Q: What does r2SCAN+rVV10 give for AlPS4 in I222?
A: The Vzz at the Al nucleus is -1.20 ×10²¹ V/m², the Al-site field-gradient asymmetry parameter is 0.15, the absolute value of the nuclear quadrupole coupling constant of aluminum is 4.24 MHz, the maximum aluminum nuclear quadrupole resonance (NQR) frequency is 1.27 MHz, the Vzz at the P nucleus is 0.30 ×10²¹ V/m² and the P-site field-gradient asymmetry parameter is 0.66.

Q: What does r²SCAN give for orthorhombic AlSc3C3 in Pmma, orthorhombic?
A: The Vzz at the Al nucleus is -3.91 ×10²¹ V/m², the Al-site field-gradient asymmetry parameter is 0.08, the absolute value of the nuclear quadrupole coupling constant of aluminum is 13.9 MHz and the maximum aluminum nuclear quadrupole resonance (NQR) frequency is 4.15 MHz.

Q: What does r²SCAN give for monoclinic YP2 in P2_1/c, monoclinic?
A: The Vzz at the Y nucleus is -4.80 ×10²¹ V/m² and the Y-site field-gradient asymmetry parameter is 0.59.

Task: estimate the r²SCAN result for cubic Bi3Ba4NaO12 in Im-3m, cubic.
Answer: Vzz at the Na nucleus 0.00 ×10²¹ V/m², Vzz at the Ba nucleus -1.55 ×10²¹ V/m², Ba-site field-gradient asymmetry parameter 0.00, absolute value of the nuclear quadrupole coupling constant of barium 8.86 MHz, maximum barium nuclear quadrupole resonance (NQR) frequency 4.43 MHz and Vzz at the Bi nucleus -56.4 ×10²¹ V/m²

Q: What does r²SCAN give for Y2FeIr4Ge3 in P-4m2?
A: The Vzz at the Y nucleus is -2.60 ×10²¹ V/m², the Y-site field-gradient asymmetry parameter is 0.96, the Vzz at the Fe nucleus is 0.50 ×10²¹ V/m² and the Fe-site field-gradient asymmetry parameter is 0.00.

Task: estimate the r²SCAN result for tetragonal Ni5MnGe in P4/mmm, tetragonal.
Answer: Vzz at the Mn nucleus -0.97 ×10²¹ V/m², Mn-site field-gradient asymmetry parameter 0.00, absolute value of the nuclear quadrupole coupling constant of manganese 7.73 MHz, maximum manganese nuclear quadrupole resonance (NQR) frequency 2.32 MHz, Vzz at the Ge nucleus -0.32 ×10²¹ V/m² and Ge-site field-gradient asymmetry parameter 0.00

Q: What does r²SCAN give for tetragonal AlLa8 in I4/mmm, tetragonal?
A: The Vzz at the Al nucleus is 0.65 ×10²¹ V/m², the Al-site field-gradient asymmetry parameter is 0.00, the absolute value of the nuclear quadrupole coupling constant of aluminum is 2.31 MHz and the maximum aluminum nuclear quadrupole resonance (NQR) frequency is 0.694 MHz.

Q: What does r2SCAN+U give for monoclinic RuCrCa2O6 in P2_1/c, monoclinic?
A: The Vzz at the Ca nucleus is -2.07 ×10²¹ V/m², the Ca-site field-gradient asymmetry parameter is 0.42, the absolute value of the nuclear quadrupole coupling constant of calcium is 2.04 MHz, the maximum calcium nuclear quadrupole resonance (NQR) frequency is 0.430 MHz, the Vzz at the Cr nucleus is -0.49 ×10²¹ V/m² and the Cr-site field-gradient asymmetry parameter is 0.74.

Task: estimate the r²SCAN result for Y2IrZn in P21/m.
Answer: Vzz at the Zn nucleus 6.30 ×10²¹ V/m², Zn-site field-gradient asymmetry parameter 0.49, absolute value of the nuclear quadrupole coupling constant of zinc 18.6 MHz and maximum zinc nuclear quadrupole resonance (NQR) frequency 5.34 MHz

Task: estimate the r²SCAN result for CsBrF6 in R-3.
Answer: Vzz at the Cs nucleus 1.54 ×10²¹ V/m², Cs-site field-gradient asymmetry parameter 0.00, absolute value of the nuclear quadrupole coupling constant of cesium 0.128 MHz, maximum cesium nuclear quadrupole resonance (NQR) frequency 0.027 MHz, Vzz at the Br nucleus 0.42 ×10²¹ V/m² and Br-site field-gradient asymmetry parameter 0.00

Q: What does r²SCAN give for orthorhombic NiWB in Pnma, orthorhombic?
A: The Vzz at the W nucleus is -9.17 ×10²¹ V/m², the W-site field-gradient asymmetry parameter is 0.49, the Vzz at the Ni nucleus is 2.85 ×10²¹ V/m², the Ni-site field-gradient asymmetry parameter is 0.26, the absolute value of the nuclear quadrupole coupling constant of nickel is 11.2 MHz and the maximum nickel nuclear quadrupole resonance (NQR) frequency is 5.65 MHz.

Q: What does r2SCAN+rVV10 give for monoclinic NbCa2Na3Se6 in C2/m, monoclinic?
A: The Vzz at the Ca nucleus is 0.171 ×10²¹ V/m², the Ca-site field-gradient asymmetry parameter is 0.00, the absolute value of the nuclear quadrupole coupling constant of calcium is 0.169 MHz, the maximum calcium nuclear quadrupole resonance (NQR) frequency is 0.036 MHz, the Vzz at the Nb nucleus is -2.01 ×10²¹ V/m² and the Nb-site field-gradient asymmetry parameter is 0.47.

Task: estimate the r²SCAN result for orthorhombic PtNiMg4La2 in Amm2, orthorhombic.
Answer: Vzz at the Ni nucleus 5.87 ×10²¹ V/m², Ni-site field-gradient asymmetry parameter 0.45, absolute value of the nuclear quadrupole coupling constant of nickel 23.0 MHz and maximum nickel nuclear quadrupole resonance (NQR) frequency 11.9 MHz

Task: estimate the r²SCAN result for rhombohedral Sn2Cu2Mg2Sr in R-3m, rhombohedral.
Answer: Vzz at the Sn nucleus 2.07 ×10²¹ V/m² and Sn-site field-gradient asymmetry parameter 0.00

Q: What does r²SCAN give for orthorhombic InZn6Mg6 in Immm, orthorhombic?
A: The Vzz at the In nucleus is 12.5 ×10²¹ V/m², the In-site field-gradient asymmetry parameter is 0.09, the absolute value of the nuclear quadrupole coupling constant of indium is 233 MHz and the maximum indium nuclear quadrupole resonance (NQR) frequency is 38.8 MHz.

Q: What does r2SCAN+rVV10 give for tetragonal RhBa2N in P4/mmm, tetragonal?
A: The Vzz at the N nucleus is -3.62 ×10²¹ V/m², the N-site field-gradient asymmetry parameter is 0.00, the absolute value of the nuclear quadrupole coupling constant of nitrogen is 1.79 MHz and the maximum nitrogen nuclear quadrupole resonance (NQR) frequency is 1.34 MHz.

Task: estimate the r²SCAN result for tetragonal ZnRh3La2Sb4 in P-4m2, tetragonal.
Answer: Vzz at the La nucleus -3.16 ×10²¹ V/m², La-site field-gradient asymmetry parameter 0.70, absolute value of the nuclear quadrupole coupling constant of lanthanum 15.8 MHz, maximum lanthanum nuclear quadrupole resonance (NQR) frequency 3.20 MHz, Vzz at the Zn nucleus -2.27 ×10²¹ V/m² and Zn-site field-gradient asymmetry parameter 0.00

Task: estimate the r2SCAN+rVV10 result for GaPSe4 in C2/c.
Answer: Vzz at the Ga nucleus -1.89 ×10²¹ V/m², Ga-site field-gradient asymmetry parameter 0.88, absolute value of the nuclear quadrupole coupling constant of gallium 7.80 MHz, maximum gallium nuclear quadrupole resonance (NQR) frequency 4.37 MHz, Vzz at the P nucleus -0.115 ×10²¹ V/m² and P-site field-gradient asymmetry parameter 0.04

Q: What does r²SCAN give for orthorhombic Ru2LaSiC in Cmcm, orthorhombic?
A: The Vzz at the La nucleus is -4.81 ×10²¹ V/m², the La-site field-gradient asymmetry parameter is 0.79, the absolute value of the nuclear quadrupole coupling constant of lanthanum is 24.0 MHz, the maximum lanthanum nuclear quadrupole resonance (NQR) frequency is 4.79 MHz, the Vzz at the Ru nucleus is -7.20 ×10²¹ V/m² and the Ru-site field-gradient asymmetry parameter is 0.52.

Task: estimate the r²SCAN result for tetragonal ZnZr2ScN in P4/mmm, tetragonal.
Answer: Vzz at the Sc nucleus -7.35 ×10²¹ V/m², Sc-site field-gradient asymmetry parameter 0.00, absolute value of the nuclear quadrupole coupling constant of scandium 39.1 MHz, maximum scandium nuclear quadrupole resonance (NQR) frequency 8.38 MHz, Vzz at the Zr nucleus -16.8 ×10²¹ V/m² and Zr-site field-gradient asymmetry parameter 0.31

Q: What does r²SCAN give for trigonal OsMgAcO6 in P312, trigonal?
A: The Vzz at the Mg nucleus is 0.23 ×10²¹ V/m², the Mg-site field-gradient asymmetry parameter is 0.00, the absolute value of the nuclear quadrupole coupling constant of magnesium is 1.13 MHz, the maximum magnesium nuclear quadrupole resonance (NQR) frequency is 0.339 MHz, the Vzz at the Ac nucleus is -9.04 ×10²¹ V/m² and the Ac-site field-gradient asymmetry parameter is 0.00.

Task: estimate the r²SCAN result for tetragonal AgHfY2 in P4/mmm, tetragonal.
Answer: Vzz at the Y nucleus -3.61 ×10²¹ V/m², Y-site field-gradient asymmetry parameter 0.00, Vzz at the Hf nucleus 11.8 ×10²¹ V/m², Hf-site field-gradient asymmetry parameter 0.00, absolute value of the nuclear quadrupole coupling constant of hafnium 959 MHz and maximum hafnium nuclear quadrupole resonance (NQR) frequency 205 MHz

Q: What does r²SCAN give for trigonal IrPtZnO6 in P-31c, trigonal?
A: The Vzz at the Zn nucleus is 0.75 ×10²¹ V/m², the Zn-site field-gradient asymmetry parameter is 0.55, the absolute value of the nuclear quadrupole coupling constant of zinc is 2.22 MHz, the maximum zinc nuclear quadrupole resonance (NQR) frequency is 0.633 MHz, the Vzz at the O nucleus is -9.95 ×10²¹ V/m² and the O-site field-gradient asymmetry parameter is 0.40.

Task: estimate the r²SCAN result for Ba2ZnGe2 in C2/m.
Answer: Vzz at the Zn nucleus -2.70 ×10²¹ V/m², Zn-site field-gradient asymmetry parameter 0.28, absolute value of the nuclear quadrupole coupling constant of zinc 7.96 MHz and maximum zinc nuclear quadrupole resonance (NQR) frequency 2.35 MHz